{"formula": "Nb1 S2 Se2 Te4 W3", "sg": "No. 6", "xc": "r²SCAN+rVV10", "remark": "doubtful: it includes the strain energy of another functional's geometry", "energy relative to the composition-weighted average of NbW3Se4Te4 and NbW3S4Te4 in their Pm forms [meV/atom]": 0.516}